First-principles data

SeO2 (P212121), [100], [001] shear strain component = +3.6% | SCAN | conduction-band effective mass 1.23 m_e